When an O atom (bonded to 1 In and 2 Ga; 3.09 Å from the defect) at interstitial H (charge -1; as a hydroxyl; nearest metals Ga at 2.4 Å, Ga at 2.5 Å, Zn at 2.5 Å, Ga at 2.6 Å and In at 2.7 Å) in a-InGaZnO4 model prepared by cooling at 3 K/ps is calculated with r2SCAN (remark: such values missed their lab check; a learned potential made the glass; metals trap two of the electrons, and in HSE06 such forms are almost never as stable as charge +1; includes a lasting rearrangement of the glass), the quadrupole coupling C_Q of ¹⁷O is 5.04 MHz and the field-gradient asymmetry η is 0.39.